Calculated properties

Sr4Cu2O7 in P2_1/c, no. 14, substitutional F impurity at the O site, site 4e at 0.31 0.73 0.19
functional: r²SCAN with HSE06 band edges
remark: further charges may be stable
spectral width of the emission at room temperature (h⁺ capture, initial q = 0): 0.35 eV